Calculated properties

We ran PET-MAD-S 1.6 (machine-learned potential) on GaH2F (P4/mmm) and found that its volume is 11 Å³/atom.
When Y2InGaS6 (P-6m2, #187) is calculated with LDA, the volume is 23 Å³/atom.
We ran PBE+U on BiMn2VO7 (Cm) (+2% biaxial strain in the (001) plane, other dimensions held) and found that its largest on-site spin moment is 3.902 μB.
When AgCuCl2 (P3m1, #156) (+2.4% biaxial strain in the (0001) plane) is calculated with PBE0, the calculated band-gap energy is 2.8 eV.
We ran SevenNet-l3i5+D3(BJ) (machine-learned potential) on ScAgTe2 (R3m, #160) and found that its volume is 29 Å³/atom.
We ran GGA-PBEsol on Ti2Nb (P-3m1, #164) and found that its density of states N(E) averaged over approximately EF ± 0.2 eV is 1.366 states/eV per atom.
We ran GGA-PBE on ordered AlAs0.5Sb0.5 (P3m1, #156) and found that its bulk modulus B is 56 GPa.
We ran MACE-MPA-0 (machine-learned potential) on HfPd5 (F-43m, #216) and found that its formation energy is -0.4 eV/atom.
When ZnSnO2 (P4mm, #99) is calculated with LDA, the formation energy is -1.3 eV/atom.
When zinc-blende aluminum phosphide (+3% biaxial strain in the (111) plane, other dimensions held) is calculated with revPBE, the calculated smallest valence-to-conduction band gap at the same k-point is 2.680 eV. When unstrained AlP (F-43m) is measured, the smallest direct gap is 3.62 eV.
We ran GGA-PBEsol on 8H-ZnS (P63mc) (-1.2% biaxial strain in the (0001) plane) and found that its hole effective mass mh* harmonically averaged over directions is 0.414 mₑ, its strain energy per atom is 3.045 meV atom⁻¹ and its mean in-plane normal stress in the tension-positive convention is -1.969 GPa. In the lab, unstrained ZnS (phase not stated) shows a hole mass of 0.58 m_e.
When cubic SrZrO3 (Pm-3m) is calculated with SevenNet-0 (machine-learned potential), the shear modulus (VRH average) is 86.14 GPa, the polycrystalline Young's modulus (Hill) is 218.7 GPa, the elastic modulus C11 is 313.9 GPa, the elastic modulus C12 is 80.34 GPa, the elastic modulus C44 is 70.16 GPa and the VRH Poisson's ratio is 0.270. As measured, SrZrO3 (Pnma) has a Poisson's ratio of 0.25. As measured, SrZrO3 (perovskite, Pnma) has a Young's modulus of 170 GPa.